Crystal & Space group & Case & Functional & Remark & E_form [eV] \\
\hline
Hf3Zr3Ti2N8 & Cm & neutral Ti monovacancy (V_Ti) (site 2 of 2), 48-atom cell, chemical potentials of the pure elements & r2SCAN+D3(BJ)-ATM & - & 2.4 \\
FeAl3Si2 & I4cm & neutral Fe vacancy, 24-atom cell, from the pure elements & r2SCAN meta-GGA & - & 2.6 \\
BaAuIn3 & I4mm & neutral Au interstitial, 25-atom cell, from the pure elements & HSE06 hybrid DFT & doubtful: it includes the strain energy of another functional's geometry & 0.7 \\
Pd2SbTe3 & P-3 & neutral antisite Pd on the Sb sublattice (Pd_Sb), 36-atom cell, chemical potentials of the pure elements & MS-B86bl & doubtful: it includes the strain energy of another functional's geometry & 0.6 \\
CaLa2Si2 & P4/mbm & neutral B interstitial (B_i), 30-atom cell, chemical potentials of the pure elements & PET-MAD-S 1.6 (machine-learned potential) & - & 1.1 \\
Ta2Nb2VN5 & P-6m2 & neutral antisite vanadium on the Ta sublattice, 40-atom cell, chemical potentials of the pure elements & HSE06 hybrid DFT & doubtful: it includes the strain energy of another functional's geometry & 0.3 \\
TiCu2Al & P4mm & neutral Al monovacancy (V_Al) (site 1 of 3), 48-atom cell, chemical potentials of the pure elements & r2SCAN meta-GGA & doubtful & 2.2 \\
SnZrNb2S8 & P2/m & neutral native Nb interstitial (Nb_i), 24-atom cell, chemical potentials of the pure elements & PET-OMAD-S (machine-learned potential) & doubtful: it includes the strain energy of another functional's geometry & -1.8 \\
Ti5Pt3Ni2Ge5 & C2 & neutral Ti monovacancy (V_Ti) (site 3 of 3), 30-atom cell, chemical potentials of the pure elements & r2SCAN+rVV10 & doubtful: it includes the strain energy of another functional's geometry & 4.5 \\
WMoGeSi3 & P4mm & neutral Mo-on-W antisite, 24-atom cell, from the pure elements & DFT (PBEsol) & - & -0.5 \\
CsP2H3O6 & P-1 & neutral O monovacancy (V_O) (site 3 of 6), 24-atom cell, chemical potentials of the pure elements & WC & doubtful: it includes the strain energy of another functional's geometry & 4.1 \\
ScMo3Fe8 & P3m1 & neutral Mo monovacancy (V_Mo) (next to 12 Fe and 4 Mo), 36-atom cell, chemical potentials of the pure elements & DFT (PBEsol) & doubtful & 3.3 \\
Ga4Al3Sb7 & R3 & neutral Sb monovacancy (V_Sb) (next to 2 Al and 2 Ga), 28-atom cell, chemical potentials of the pure elements & SCAN+rVV10 & doubtful: it includes the strain energy of another functional's geometry & 3.5 \\
scheelite-type BaWO4 & - & neutral W monovacancy (V_W), 24-atom cell, chemical potentials of the pure elements & r2SCAN meta-GGA & doubtful & 17.8 \\
HfTi3O8 & Cm & neutral O vacancy (site 5 of 8), 36-atom cell, from the pure elements & DFT (PBEsol) & - & 5.9 \\
Pb2CdSSe2 & Imm2 & neutral Cd interstitial, 30-atom cell, from the pure elements & r2SCAN+rVV10 & - & 2.1 \\